compound & method & dimensionless figure of merit at 600 K, optimized over hole concentration, with the phonon thermal conductivity scaled from 300 K \\
\hline
ilmenite sodium bismuthate & derived from AMSET without the carriers' screening of phonons (r²SCAN's bands fitted to HSE06's, with spin-orbit coupling), and from the phonons' Boltzmann equation (r²SCAN) & 0.0323 \\